{"compound": "wurtzite Al0.75Sc0.25N with 2.08% B on the cation sublattice", "system": "fully relaxed, single Al35Sc12BN48 SQS", "method": "r2SCAN+rVV10", "effective CN of N": 3.8, "mean bond length around N [angstrom]": 1.917}
{"compound": "rock salt GaN with Zn on 8.33% of the cation sites and Hf on 8.33% of the cation sites", "system": "stress-free, one quasi-random Ga40Zn4Hf4N48 cell", "method": "r2SCAN+rVV10", "effective CN of N": 5.9, "mean bond length around N [angstrom]": 2.123}
{"compound": "wurtzite GaN alloyed with Mg and Ti at 8.33% and 8.33% of the cation sites, respectively", "system": "film orientation (0001), -2% biaxial strain, Ga40Mg4Ti4N48 simulation cell, one quasi-random structure", "method": "r2SCAN+rVV10", "effective CN of N": 3.9, "mean bond length around N [angstrom]": 1.932}
{"compound": "GaN:Ca,Ge (8.33 and 8.33 cat%, respectively), layered hexagonal structure with the layers fixed flat", "system": "fully relaxed, single Ga40Ca4Ge4N48 SQS", "method": "r2SCAN+rVV10", "effective CN of N": 3.7, "mean bond length around N [angstrom]": 1.974}
{"compound": "wurtzite GaN alloyed with Sr and Hf at 12.5% and 12.5% of the cation sites, respectively", "system": "fully relaxed, single Ga36Sr6Hf6N48 SQS", "method": "r2SCAN+rVV10", "effective CN of N": 3.5, "mean bond length around N [angstrom]": 1.978}
{"compound": "wurtzite Al0.75Sc0.25N in which Mg replaces 6.25% of the cations and 2.08% of the N sites are left vacant for charge compensation", "system": "fully relaxed, single Al33Sc12Mg3N47 SQS", "method": "r2SCAN+rVV10", "effective CN of N": 3.8, "mean bond length around N [angstrom]": 1.934}
{"compound": "layered hexagonal (held flat) Al0.67Sc0.33N with B on 16.7% of the cation sites", "system": "clamped to the wurtzite phase's (0001) plane at +2% biaxial strain, one quasi-random Al24Sc16B8N48 cell", "method": "r2SCAN+rVV10", "effective CN of N": 2.6, "mean bond length around N [angstrom]": 1.748}
{"compound": "wurtzite Al0.75Sc0.25N with Si on 2.08% of the cation sites and C on 2.08% of the anion sites", "system": "stress-free, one quasi-random Al35Sc12SiCN47 cell", "method": "r2SCAN+rVV10", "effective CN of N": 3.8, "mean bond length around N [angstrom]": 1.929, "effective CN of C": 3.8, "mean bond length around C [angstrom]": 1.916}